Simulation summary

## Mg(IO3)2 (space group P21)
r2SCAN results
mean atoms-in-molecules (AIM) charge on Mg: 1.78 e
mean atoms-in-molecules (AIM) charge on I: 2.74 e
mean atoms-in-molecules (AIM) charge on O: -1.21 e

## LaScCu₂ (space group P4/mmm)
r2SCAN results
mean atoms-in-molecules (AIM) charge on La: 1.06 e
mean atoms-in-molecules (AIM) charge on Sc: 1.50 e
mean atoms-in-molecules (AIM) charge on Cu: -1.28 e

## Rb3PbGe2Cl9 (space group P-3m1)
r²SCAN+rVV10 results
mean atoms-in-molecules (AIM) charge on Rb: 0.90 e
mean atoms-in-molecules (AIM) charge on Pb: 1.29 e
mean atoms-in-molecules (AIM) charge on Ge: 1.19 e
mean atoms-in-molecules (AIM) charge on Cl: -0.71 e

## NbAsSe₅ (space group P2₁/m)
r²SCAN+rVV10 results
mean atoms-in-molecules (AIM) charge on Nb: 1.65 e
mean atoms-in-molecules (AIM) charge on As: 0.64 e
mean atoms-in-molecules (AIM) charge on Se: -0.46 e

## Np₂Ti₂O₅S₂ (space group I4/mmm)
r2SCAN results
mean atoms-in-molecules (AIM) charge on Np: 2.05 e
mean atoms-in-molecules (AIM) charge on Ti: 2.27 e
mean atoms-in-molecules (AIM) charge on O: -1.24 e
mean atoms-in-molecules (AIM) charge on S: -1.23 e

## Ti₄Nb₂Bi (space group C2)
r2SCAN results
mean atoms-in-molecules (AIM) charge on Ti: 0.65 e
mean atoms-in-molecules (AIM) charge on Nb: -0.61 e
mean atoms-in-molecules (AIM) charge on Bi: -1.39 e

## ordered Sn₀.₅Ge₀.₅S (space group Pmn2₁)
r²SCAN+rVV10 results
mean atoms-in-molecules (AIM) charge on Sn: 1.04 e
mean atoms-in-molecules (AIM) charge on Ge: 0.83 e
mean atoms-in-molecules (AIM) charge on S: -0.94 e

## Sr₂Ca₂Zn₃ (space group R-3m)
r2SCAN results
mean atoms-in-molecules (AIM) charge on Sr: 1.15 e
mean atoms-in-molecules (AIM) charge on Ca: 1.26 e
mean atoms-in-molecules (AIM) charge on Zn: -1.60 e